Simulation summary

Q: What does PBEsol give for ZnCdMg4O6 (P-3m1)?
A: The elastic stiffness coefficient c13 is 88.89 GPa, the elastic stiffness coefficient c33 is 315.9 GPa, the elastic stiffness coefficient c44 is 76.13 GPa, the Poisson's ratio (Voigt–Reuss–Hill average) is 0.266, the longitudinal sound speed in the polycrystalline material is 7.379 km/s and the S-wave velocity of the polycrystalline material is 4.167 km/s.

Q: What does PBEsol give for AgBa2 (P-3m1)?
A: The elastic stiffness coefficient c13 is 7.38 GPa, the elastic stiffness coefficient c33 is 15.62 GPa, the elastic stiffness coefficient c44 is 4.90 GPa, the free-carrier plasma energy averaged over all directions is 2.978 eV, the bare in-plane plasma frequency ωp,ab is 2.954 eV and the bare c-axis plasma frequency ωp,c is 3.024 eV.